Simulation summary

When the reaction Ti(NH3)CpCl* → Ti(HCl)(NH2)(Cp)* on N/Ti-terminated TiN(100) is calculated with optB88-vdW//rev-vdW-DF2 (remark: this method puts whole depositions too far uphill), the reaction energy with each species adsorbed separately is 2.99 eV.